Calculated properties

GW (G0W0@PBE) predicts that SnGeSe2 (space group Pmn21) has a calculated direct band gap of 1.095 eV.